PBEsol predicts that an antimony atom occupying a germanium lattice site (Sb<sub>Ge</sub>) in GeSi<sub>5</sub> (P-3m1) (sublattice concentration 1/6) has a calculated widest DOS gap near the Fermi level E<sub>F</sub> of 0.433 eV and a calculated electronic gap between occupied and empty levels of 0.000 eV. LDA predicts that Ga3AlB2P6 (Cm) has a directionally averaged hole effective mass (harmonic mean) of 0.260 m_0. GFN1-xTB (tight binding) predicts that B<sub>3</sub>As<sub>2</sub>N (Cmc2<sub>1</sub>) has a directionally averaged hole effective mass (harmonic mean) of 0.549 m_0, a VRH shear modulus G of 175.8 GPa, a polycrystalline Young's modulus (Hill) of 410.4 GPa, a highest phonon frequency at q = 0 for the cell used in the calculation of 872.1 1/cm, a BAs–BN mixing energy (P63mc endmembers as reference) of 276.8 meV/atom and a Poisson's ratio ν<sub>H</sub> in the Hill approximation of 0.167. HSE06@PBE predicts that MgZn<sub>3</sub>Cl<sub>8</sub> (P1) has a calculated widest DOS gap near the Fermi level E<sub>F</sub> of 5.806 eV and a calculated electronic gap between occupied and empty levels of 5.806 eV.